Calculated properties

serrabrancaite (MnPO4·H2O) by r2SCAN => ρ 3.13 g/cm³, energy above the lowest-energy combination of other phases -46 meV/atom, cohesive energy per atom 4.75 eV/atom
Bi2Cd2Zr3S11 (P-3m1) by r²SCAN+rVV10 => ρ 5.05 g/cm³, energy above the lowest-energy combination of other phases 42 meV/atom, cohesive energy per atom 4.46 eV/atom